DFT results

Bi2Eu2Te2S3 (#164) was studied in r2SCAN+rVV10 (remark: the magnetic order is undecided), where its net spin moment equals 1.55 Bohr magnetons per atom.

Within r2SCAN+U+rVV10 fit to orders, mean field, MnCl2 (I-42d) is found to have a molecular-field Néel point (fit to ordered spin states) of 195 K.

Within DFT (r2SCAN), CsAl(CO3)2 (R-3c) is found to have an E_f of -2.08 eV per atom.

CrHF2 (#15) was studied in r2SCAN+U, where its calculated Eg equals 2.49 eV.